B3LYP-D4/C-PCM with no outer waters gives [La(C$_3$H$_2$O$_4$)$_2$(H$_2$O)$_7$]⁻(aq) (tricapped trigonal prismatic, singlet, ligand bound by 2 carboxyl O; ligand, in any protonation state: malonate) a shortest bond length from La to the ligand's carboxyl O of 2.553 Å, a longest bond length from La to the ligand's carboxyl O of 2.581 Å, a shortest bond length from La to water of 2.657 Å and a longest bond length from La to water of 2.719 Å. RPBE//r2SCAN+rVV10 gives the reaction OH* + phenol → OPh* + H2O (surface group's replacement) on hydroxylated anatase TiO2(001), with 4.7 terminal OH per nm² (1.28 nm² cell) (remark: not checked against measurements) an activation barrier (from the adsorbed state) of 1.03 eV, a transition-state energy (relative to the separated reactants) of 1.02 eV, a reverse barrier (from the adsorbed products) of 0.17 eV and an overall barrier (largest rise from any state to a later one, desorption included) of 1.03 eV.